Simulation summary

formula  symmetry  case  theory  E(ε) − E(0) [meV atom⁻¹]  mean in-plane stress (negative in compression) [GPa]
InTaO4 (indium tantalate)  Cmmm  ε_biax = +4.5% in the (001) plane, all other strains zero  DFT-r2SCAN  56.51  14.82